Computed values

## beta-MoGe₂ (space group I4/mmm), +1.6% uniaxial strain along [001], other dimensions held
r2SCAN+D3(BJ) results
electronic density of states near the Fermi level (within about 0.2 eV): 0.183 states/eV per atom
Fermi velocity averaged over the Fermi surface: 4.191 10⁵ m/s
E_strained − E_unstrained: 4.473 meV/atom
uniaxial stress (+ tensile, − compressive): 5.806 GPa